Simulation summary

| compound | functional | Pt-C distance in the transition state (breaking bond) [Å] | C-H distance in the transition state (forming bond) [Å] | magnitude of the transition state's imaginary frequency (rigid slab) [cm-1] | net Bader charge on the adsorbate in the transition state [e] | zero-point correction to the forward barrier [eV] |
|---|---|---|---|---|---|---|
| the reaction Pt(CH3)3(Cp)* + H* → Pt(CH3)2(Cp)* + CH4* on Si-terminated PtSi(011) (axes b < a < c) | rev-vdW-DF2 | 2.50 | 1.59 | 895 | -0.58 | -0.07 |